Compound  Case  Theory  Remark  Result
H-covered Si0.5Ge0.5(001)-2×1, coherently strained to Si (−2.0% in-plane strain)  reaction H* + H* → H2(g) (recombinative desorption) at neighbouring atoms of two dimers in one row (Si-H and Ge-H), 2.36 nm² cell  r2SCAN+rVV10  one random arrangement of the alloy  H-H distance at the transition state (a bond that the reaction forms) 0.78 Å; Si-H distance at the transition state (a bond that the reaction breaks) 2.37 Å; Ge-H distance at the transition state (a bond that the reaction breaks) 2.50 Å; lower bound on the transition state's imaginary frequency 93 cm-1
H-terminated Si(001)-(2×1) under −1.5% biaxial strain  reaction H* + H* → H2(g) (recombinative desorption) at the two atoms of one dimer (Si-H and Si-H), 2.29 nm² cell  r2SCAN+rVV10  -  H-H distance at the transition state (a bond that the reaction forms) 0.97 Å; Si-H distance at the transition state (a bond that the reaction breaks, shorter of two) 1.68 Å; Si-H distance at the transition state (a bond that the reaction breaks, longer of two) 2.11 Å; lower bound on the transition state's imaginary frequency 880 cm-1